Simulation summary

Calculations on Fe2Sc3Si3 (space group No. 63) (+2.25% shear strain between [100] and [010]) with PET-OMat-S (machine-learned potential) yield a strain energy of 2.254 meV per atom and a shear stress of 2.078 GPa. Calculations on HfSi3C4 (space group No. 115) with GGA-PBEsol (remark: doubtful: the cell is unstable against strain in DFT) yield an elastic stiffness c11 of 412.0 GPa, an elastic stiffness c12 of 41.17 GPa, an elastic stiffness c13 of 134.1 GPa, an elastic stiffness c33 of 335.9 GPa and an elastic stiffness c44 of -24.18 GPa. Calculations on scandium orthoaluminate (space group No. 161) with SevenNet-0+D3(BJ) (machine-learned potential) (remark: without LO-TO splitting) yield an ω_max(Γ) of 716 cm-1. With AM05, we obtain for Ti3SrBa2O9 (space group No. 65) (+1.2% uniaxial strain along [100]) a directionally averaged hole effective mass (harmonic mean) of 1.137 m0. Calculations on Al2GaInN4 (space group No. 156) (+3% uniaxial strain along [0001]) with GGA-PBE yield a unit-cell parameter a of 3.232 Å, a c-axis lattice parameter of 10.98 Å, a calculated density of 4.921 g/cm^3, a mean nearest-neighbor separation of 1.962 Å, a distance from gallium to the closest atom in its first coordination shell of 1.994 Å and a longest Ga bond length in the first coordination shell of 2.008 Å. Calculations on Ni2CoRuSi8 (space group No. 99) (-4.5% biaxial strain in the (100) plane, other dimensions held) with PET-OMat-S (machine-learned potential) yield a strain energy of 66.93 meV per atom and an average of the two in-plane principal stresses (tension taken as positive) of -19.80 GPa. Calculations on lithium metaniobate (space group No. 12) (+1% uniaxial strain along [010]) with LDA yield a strain energy of 0.432 meV per atom and a uniaxial stress (+ tensile, − compressive) of 1.560 GPa. With PET-MAD-S 1.6 (machine-learned potential), we obtain for InGaPSb (space group Pmm2) (+1.6% biaxial strain in the (010) plane, other dimensions held) (remark: without LO-TO splitting) an ω_max(Γ) of 291 cm-1. With GGA-PBE, we obtain for Ni3CoGe2Si2 (space group No. 6) (-2.25% biaxial strain in the (001) plane) an average DOS within approximately ±0.2 eV of the Fermi level of 0.319 states/eV per atom, a strain energy of 11.50 meV per atom and an average of the two in-plane principal stresses (tension taken as positive) of -6.417 GPa. Calculations on CoNiAu2Sn4 (space group C2/m) (-3% biaxial strain in the (001) plane) with SCAN yield an average DOS within approximately ±0.2 eV of the Fermi level of 0.416 states/eV per atom. With GGA-PBEsol, we obtain for tantalum disilicide (space group No. 139) a unit-cell parameter a of 3.254 Å, a c-axis lattice parameter of 8.156 Å, a calculated density of 9.119 g/cm^3, a mean nearest-neighbor separation of 2.665 Å and a smallest separation between any tantalum atom and another atom of 2.680 Å. Measurements on TaSi2 (P6222) find a density of 9.14 g/cm³ (given as specific gravity). With GGA-PBE, we obtain for FeMnNi2 (space group No. 123) a total magnetic moment per atom of 1.9 μ_B/atom. Calculations on Ge2InSbTe5 (space group P3m1) (+1.5% uniaxial strain along [1-100]) with rVV10 (remark: doubtful) yield an average DOS within approximately ±0.2 eV of the Fermi level of 0.326 states/eV per atom. With GGA-PBEsol, we obtain for ZnPtY2 (space group No. 123) (+0.5% biaxial strain in the (001) plane) a lowest optical phonon frequency at Γ (imaginary shown as negative) of 84.26 cm-1. Calculations on BeZrSi (space group No. 194) (+0.75% biaxial strain in the (10-10) plane) with CHGNet 0.3.0 (machine-learned potential) (remark: without LO-TO splitting) yield an ω_max(Γ) of 504 cm-1. With GGA-PBEsol, we obtain for elemental bismuth-IV (space group No. 64) (+1.5% biaxial strain in the (100) plane) an average DOS within approximately ±0.2 eV of the Fermi level of 0.538 states/eV per atom and an average of the two in-plane principal stresses (tension taken as positive) of 1.181 GPa.